Compound & Space group & Functional & Heat of formation [eV/atom] \\
\hline
Ba2LuSbO6 & Fm-3m & hybrid DFT (HSE06) & -2.8 \\
Na$_{4}$LiTe$_{3}$ & I4/mcm, No. 140 & r2SCAN+rVV10 & -1.0 \\
Cu$_{2}$NiTiO$_{4}$ & P2/m, No. 10 & r2SCAN+U & -1.7 \\
Li$_{2}$CdGeS$_{4}$ & Pmn2$_{1}$, No. 31 & r2SCAN+rVV10 & -1.0 \\
TiVF6 & P312 & hybrid DFT (HSE06) & -3.5 \\
PdSnF8 & I4/mmm & r2SCAN+rVV10 & -1.9 \\
Mn$_{2}$CrI$_{7}$ & R$\bar{3}$m, No. 166 & r2SCAN+rVV10 & -0.6 \\
RbMn$_{3}$O$_{6}$ & C2/m, No. 12 & DFT (r2SCAN) & -2.1 \\
Cs$_{4}$S & Pm$\bar{3}$m, No. 221 & DFT (PBE) & -0.5 \\
BaGa$_{2}$GeSe$_{6}$ & P1, No. 1 & DFT (PBEsol) & -0.8 \\
K$_{3}$NbO$_{2}$S$_{2}$ & Fmm2, No. 42 & HSEsol & -1.8 \\
K3NaSn2O6 & C2/m & r2SCANh & -1.8 \\
Li$_{2}$MnS$_{2}$ & I2$_{1}$2$_{1}$2$_{1}$, No. 24 & DFT (r2SCAN) & -1.3 \\
KYCl$_{4}$ & P2/c, No. 13 & r2SCAN0 & -2.6 \\
LaMgGe & P4/nmm & DFT (r2SCAN) & -0.7 \\
KPbNbTcO6 & P4mm & DFT (r2SCAN) & -2.1 \\
CsZn4AsP2 & P4/mmm & DFT (r2SCAN) & -0.4 \\
LuOF & R$\bar{3}$m, No. 166 & r2SCAN+rVV10 & -4.2 \\
alpha-Cs2CdI4 & P21/m & r2SCAN+rVV10 & -1.4 \\
NO$_{3}$Br & Cmc2$_{1}$, No. 36 & r2SCAN+D4 & -0.1 \\
V$_{4}$Os$_{2}$BeGe & Pm, No. 6 & DFT (r2SCAN) & -0.3 \\
Pt$_{3}$Ga$_{4}$Sn$_{3}$ & Im$\bar{3}$m, No. 229 & DFT (r2SCAN) & -0.4 \\
Na$_{2}$RuIrO$_{6}$ & R$\bar{3}$, No. 148 & r2SCAN+rVV10 & -1.3 \\
1T'-TaTe$_{2}$ & C2/m, No. 12 & DFT (PBE) & -0.4 \\